First-principles data

Calculations on an In atom (neighbours O at 2.06, 2.10, 2.13, 2.16 and 2.33 Å; nearest metal Zn at 2.98 Å; 4.39 Å from the defect) at an O vacancy holding one H (charge 0; as H on metal; the missing O was bonded to 1 In, 1 Ga and 1 Zn; nearest metals Ga at 1.7 Å, Zn at 1.9 Å, Zn at 2.9 Å, In at 3.1 Å and In at 3.6 Å) in low-density non-crystalline InGaZnO₄ (mass density 5.24 g/cm³) with r²SCAN (remark: a learned potential made the glass; it may ionize in a larger cell) yield a net s spin on the atom (in its PAW sphere) of 0.011 electrons, a net p spin on the atom (in its PAW sphere) of 0.003 electrons and a net d spin on the atom (in its PAW sphere) of 0.001 electrons.